MoSi2-type Al2Fe (I4/mmm) / DFT-HSE06 / theoretical band gap: 1.19 eV
rhombohedral InSc3O6 (R-3) / DFT-PBEsol / theoretical band gap: 3.96 eV
tetragonal ZnZr2Al2 (I4/mmm) / DFT-PBEsol / bulk resistivity × MFP, c direction: 18.80 10⁻¹⁶ Ω m²
monoclinic HgCsBrI2 (P2_1/m) / DFT-PBEsol / mean high-frequency relative permittivity: 4.047 / zero-frequency electronic refractive index (directional average): 2.012
cubic ordered MgTe0.75S0.25 (P-43m) / DFT-r2SCAN / formation energy from the elements: -1.17 eV atom⁻¹
hexagonal Cu3Ta (P-6m2) / DFT-r2SCAN / resistivity ρ at 300 K: 25.2 μΩ-cm
monoclinic ordered PbMnS1.5Te0.5 (Pm) / MACE-MPA-0 (machine-learned potential) (remark: not the ground state) / G_H: 5.55 GPa / Young's modulus (Voigt–Reuss–Hill average): 15.80 GPa / ν (Hill average): 0.424 / speed of sound (longitudinal, polycrystalline): 2.799 km s⁻¹ / transverse sound velocity v_t of the polycrystalline aggregate: 1.018 km s⁻¹ / θ_D from the mean sound velocity: 112.0 K
trigonal Cd2OS (P3m1), pressure: 1 GPa / DFT-HSE06 / theoretical smallest valence-to-conduction band gap at the same k-point: 0.576 eV